Computed values

Q: What does r²SCAN give for Ti3NbV8 (R3m)?
A: The ΔH_f is 0.1 eV/atom.

Q: What does r²SCAN give for Zr8C4N3 (C2/m)?
A: The real permittivity ε′ at 633 nm is -0.19 and the imaginary permittivity ε″ at 633 nm is 16.

Q: What does r²SCAN give for Sr2Pt2Zn15 (R-3m)?
A: The volume-normalized absorption cross section of a small nanosphere in water (400–700 nm) is 16 μm²/μm³ and the volume-normalized absorption cross section of a small nanosphere in water (700–1350 nm) is 2.7 μm²/μm³.

Task: estimate the r²SCAN result for Ti3AuGa2 (P4/mmm).
Answer: n(Ga 4p) per atom summed over filled states 2.4 and DOS-weighted average of E − E_F over occupied Ga 4p states -3.22 eV

Q: What does r²SCAN give for Hf2Co2Ir2InAl (P-4m2)?
A: The Hf–Ir nearest-neighbor distance is 2.68 Å, the Ir–Al nearest-neighbor distance is 2.68 Å, the Hf–Co nearest-neighbor distance is 2.69 Å and the Co–In nearest-neighbor distance is 2.76 Å.

Q: What does r²SCAN+rVV10 give for C13H17BrCl2N2OPtS (P-1)?
A: The n(C 2p) per atom summed over filled states is 2.9, the barycentre of the filled part of the C 2p band referenced to the valence band edge E_v is -4.94 eV, the n(O 2p) per atom summed over filled states is 4.8, the barycentre of the filled part of the O 2p band referenced to the valence band edge E_v is -3.23 eV, the n(S 3p) per atom summed over filled states is 2.4 and the barycentre of the filled part of the S 3p band referenced to the valence band edge E_v is -6.39 eV.

Q: What does r²SCAN give for WMo (P4/nmm)?
A: The first-neighbor distance r(Mo–Mo) is 2.73 Å and the W–Mo nearest-neighbor distance is 2.73 Å.

Task: estimate the r²SCAN+U result for GaVF4 (C2/c).
Answer: m*_DOS (electrons) 13 m0, N_c at 300 K 1.2e+21 cm⁻³, splitting between the lowest CB and the next like-spin CB 0.00 eV, ΔE from CBM to opposite-spin CBM 1.31 eV, hole effective mass m_p* 5.8 m0 and density of states effective mass of holes 5.4 m0

Q: What does r²SCAN give for LuBiV2O8 (I-4m2)?
A: The Bi NQCC (absolute value) is 135 MHz and the highest-frequency Bi NQR line is 22.4 MHz.

Q: What does r²SCAN give for Zr4TiZn (Cmmm)?
A: The magnetic polarization J is 0.27 T and the P(E_F) is 14 %.

Task: estimate the r²SCAN result for SrPtSnSi2 (I4mm).
Answer: n(Si 3p) per atom summed over filled states 2.9 and DOS-weighted average of E − E_F over occupied Si 3p states -3.69 eV

Q: What does r²SCAN give for Ca3Ga2Ge3O12 (Ia-3d)?
A: The valence-band separation E_v1 − E_v2 is 0.00 eV.

Task: estimate the r²SCAN result for Y4PdAg3 (Pmm2).
Answer: Y–Pd nearest-neighbor distance 2.90 Å, first-neighbor distance r(Ag–Ag) 2.95 Å, Pd–Ag nearest-neighbor distance 2.96 Å and Y–Ag nearest-neighbor distance 2.99 Å

Q: What does r²SCAN+U give for ZnCoSi2O6 (Pbca)?
A: The convex hull distance ΔE_hull is 25 meV/atom and the theoretical density is 4.32 g/cm³.

Task: estimate the r²SCAN result for Ca2Ir2ZnGa3 (Cm).
Answer: ε″ (interband, 0.5 eV) 58, ε″ (interband, 0.75 eV) 36, ε″ (interband, 1 eV) 30, ε″ (interband, 1.25 eV) 23, ε″ (interband, 1.5 eV) 24 and ε″ (interband, 2 eV) 12

Task: estimate the r²SCAN shifted to the HSE06 gap result for Li3Tc2O6 (C2/m).
Answer: zero-frequency electronic refractive index 3.88, ε_inf 15.1, RI at 589 nm 2.99, optical birefringence (λ → ∞) 2.932, birefringence value (Δn) at λ = 589 nm 1.635 and E_onset (direct absorption, α = 1/μm) 0.65 eV